First-principles data

DFT-r2SCAN gives TiNbMo [P3m1] a crystal density of 7.85 g cm⁻³, a formation energy with respect to competing phases of -12 meV/atom, an energy of cohesion of 5.66 eV/atom and a density of states at the Fermi energy of 1.11 per eV per atom.